Simulation summary

Compound	Space group	Theory	Result
SrMgPt2Al	I-4m2	DFT (r2SCAN)	mean Bader basin volume (Sr) 18.2 Å³; mean Bader basin volume (Mg) 5.8 Å³; mean Bader basin volume (Pt) 34.8 Å³; mean Bader basin volume (Al) 9.1 Å³
orthorhombic potassium tetrahydridozincate (K2ZnH4)	No. 62	DFT (r2SCAN)	mean Bader basin volume (K) 21.8 Å³; mean Bader basin volume (Zn) 16.8 Å³; mean Bader basin volume (H) 13.3 Å³
Hf3Rh4Si4	Immm	DFT (r2SCAN)	mean Bader basin volume (Hf) 13.3 Å³; mean Bader basin volume (Rh) 18.0 Å³; mean Bader basin volume (Si) 14.3 Å³
tetragonal YTiRuSi2 (yttrium titanium ruthenium silicide)	No. 119	DFT (r2SCAN)	mean Bader basin volume (Y) 15.1 Å³; mean Bader basin volume (Ti) 10.3 Å³; mean Bader basin volume (Ru) 21.3 Å³; mean Bader basin volume (Si) 19.5 Å³
monoclinic Nb15MoO41 (niobium molybdenum oxide)	No. 5	DFT (r2SCAN)	mean Bader basin volume (Nb) 9.3 Å³; mean Bader basin volume (Mo) 10.4 Å³; mean Bader basin volume (O) 15.2 Å³
Ba3PtAl10O20	C2/m	DFT (r2SCAN)	mean Bader basin volume (Ba) 23.7 Å³; mean Bader basin volume (Pt) 12.3 Å³; mean Bader basin volume (Al) 3.5 Å³; mean Bader basin volume (O) 15.3 Å³
tetragonal ordered Hf0.5Ti0.5O2	No. 88	DFT (r2SCAN)	mean Bader basin volume (Hf) 9.5 Å³; mean Bader basin volume (Ti) 7.3 Å³; mean Bader basin volume (O) 11.7 Å³
rhombohedral HgCd2O3 (mercury cadmium oxide)	No. 166	DFT (r2SCAN)	mean Bader basin volume (Hg) 23.0 Å³; mean Bader basin volume (Cd) 14.2 Å³; mean Bader basin volume (O) 13.1 Å³
tetragonal intermetallic Pt8Al21	No. 88	DFT (r2SCAN)	mean Bader basin volume (Pt) 36.3 Å³; mean Bader basin volume (Al) 7.6 Å³
orthorhombic intermetallic TaIrCu	No. 44	DFT (r2SCAN)	mean Bader basin volume (Ta) 12.9 Å³; mean Bader basin volume (Ir) 18.9 Å³; mean Bader basin volume (Cu) 11.8 Å³
orthorhombic BiGd3I4O4	No. 38	r2SCAN+rVV10	mean Bader basin volume (Gd) 15.9 Å³; mean Bader basin volume (Bi) 19.4 Å³; mean Bader basin volume (O) 12.6 Å³; mean Bader basin volume (I) 43.1 Å³
monoclinic intermetallic Ca3La2Pt4	No. 14	DFT (r2SCAN)	mean Bader basin volume (Ca) 13.7 Å³; mean Bader basin volume (La) 23.1 Å³; mean Bader basin volume (Pt) 33.5 Å³
rhombohedral Ag3SbTe3	No. 148	r2SCAN+rVV10	mean Bader basin volume (Ag) 21.4 Å³; mean Bader basin volume (Sb) 24.7 Å³; mean Bader basin volume (Te) 33.7 Å³
orthorhombic Ta2NiB3 (tantalum nickel boride)	No. 69	DFT (r2SCAN)	mean Bader basin volume (Ta) 11.8 Å³; mean Bader basin volume (Ni) 11.6 Å³; mean Bader basin volume (B) 8.7 Å³
tetragonal Ba2O2Sb2Zn3	No. 139	DFT (r2SCAN)	mean Bader basin volume (Ba) 24.5 Å³; mean Bader basin volume (Zn) 15.0 Å³; mean Bader basin volume (Sb) 35.2 Å³; mean Bader basin volume (O) 14.3 Å³
VPd12Au3	P4/mmm	DFT (r2SCAN)	mean Bader basin volume (V) 9.9 Å³; mean Bader basin volume (Pd) 15.2 Å³; mean Bader basin volume (Au) 17.2 Å³